Simulation summary

Au1 O16 Pt7 (space group P-1)
functional: r²SCAN
net moment: 0.00 μB per atom

Ca1 Cs1 P1 (space group P4/nmm)
functional: r2SCAN+rVV10
net moment: 0.00 μB per atom

NpAs2 (space group P4/nmm)
functional: r²SCAN
net moment: 0.00 μB per atom

Be1 Mg1 Se2 (space group I-42d)
functional: r2SCAN+rVV10
net moment: 0.00 μB per atom

B31 NiSi
functional: r²SCAN
net moment: 0.00 μB per atom

Br1 Ca2 P1 (space group I41/amd)
functional: r²SCAN
net moment: 0.00 μB per atom

Cs1 Lu1 O2 (space group Pna21)
functional: r2SCAN+rVV10
net moment: 0.00 μB per atom

Al4 Cu1 Ni1 (space group P4/mmm)
functional: r²SCAN
net moment: 0.00 μB per atom